Simulation summary

crystal & space group & case & functional & remark & result \\
\hline
Hf2Al & No. 140 & Si(Al), doped with 25% silicon & hybrid DFT (HSE06) & - & density of states within about 0.4 eV of the Fermi level 0.656 states/eV per atom \\
W3VS7Te & No. 1 & Sb(W) (next to 6 S), substituted fraction x = 1/6 & rVV10 & doubtful: it relaxed to a cell whose proportions differ from the given one's by over 8% & density of states within about 0.4 eV of the Fermi level 0.286 states/eV per atom \\
BaAuGe & No. 194 & - & DFT (r2SCAN) & - & density of states within about 0.4 eV of the Fermi level 0.701 states/eV per atom \\
Cu2SnS2Se & No. 36 & - & PET-OMAD-S (machine-learned potential) & - & volume 20.5 Å³ per atom \\
La3Pt2AuIn3 & No. 189 & - & DFT (r2SCAN) & - & lattice constant a 7.774 Å; lattice constant c 4.199 Å; density 10.19 g/cm³; mean distance to the nearest neighbour 2.979 Å; mean distance from Au to its 6 nearest neighbours 2.870 Å \\
Sr2Rh3Sb4 & Fmmm & (001) surface, 13.3 Å film & hybrid DFT (HSE06) & doubtful: it includes the strain energy of another functional's geometry & surface energy 0.21 J/m² \\
silver aluminium diselenide (AgAlSe2) & No. 115 & Pb(Ag), substituted fraction x = 1/8 & hybrid DFT (HSE06) & doubtful: it includes the strain energy of another functional's geometry & substitution energy 1.97 eV \\
Sr2PbS3 & C2/c & - & DFT (r2SCAN) & - & density 4.839 g/cm³; mean distance to the nearest neighbour 3.004 Å; lattice constant a 7.389 Å; lattice constant b 12.78 Å; lattice constant c 7.381 Å; β of the conventional cell 109.5 ° \\
Ta3B2 & No. 127 & Ag(Ta) (6-fold site), substituted fraction x = 1/24 & PET-OMat-S (machine-learned potential) & - & substitution energy 4.22 eV \\
(100) MgAgZn2 surface & No. 119 & film 4.1 angstroms in thickness & HISS & doubtful & work function 3.73 eV \\
Hf2Te & - & thin (100)-oriented layer, thickness of about 8 Å, with substitution of the outermost Hf by Ti & DFT (r2SCAN) & doubtful & work function 3.74 eV \\
Y6P5As & C2/m & - & PET-OMAD-S (machine-learned potential) & - & volume 22.3 Å³ per atom \\
Y3Al2S6 & No. 12 & - & PET-MAD-S 1.6 (machine-learned potential) & - & volume 20.7 Å³ per atom \\
Hf3S2SeTe3 & No. 146 & isolated sheet, layer count 4 & r²SCAN+D3(BJ) & - & cleavage energy 0.35 J/m² \\
(0001) corundum-type gallium sesquioxide surface & - & film 6.7 angstroms in thickness & DFT (r2SCAN) & - & surface energy 1.19 J/m² \\
BeHgS2 & No. 122 & - & PBEsol+D3(BJ) & - & calculated band gap 1.50 eV \\